DFT results

formula	system	method	mean Born effective charge on Gd atoms [e]	mean Born effective charge on Hf atoms [e]	mean Born effective charge on Zr atoms [e]	mean Born effective charge on Si atoms [e]	mean Born effective charge on O atoms [e]
t-phase (P42/nmc) Hf0.5Zr0.5O2 with Gd and Si dopants on 6.25% and 3.12% of the cation sites and compensating vacancies on 1.56% of the O sublattice	stress-free, one quasi-random Zr15Hf14Gd2SiO63 cell	r2SCAN+rVV10	4.05	5.28	5.33	3.77	-2.63